GGA-PBEsol gives Sn randomly substituted for Si in TiSi$_{2}$ [Fddd] (6.2 per 100 lattice sites, or 9% of the Si sites) a typical Sn–Sn nearest-neighbor distance of 3.18 Å, a typical separation of Sn from its nearest Ti neighbour of 2.65 Å, a typical separation of Sn from its nearest Si neighbour of 2.68 Å, a typical Ti–Ti nearest-neighbor distance of 3.15 Å, a typical separation of Ti from its nearest Si neighbour of 2.53 Å and a typical Si–Si nearest-neighbor distance of 2.52 Å.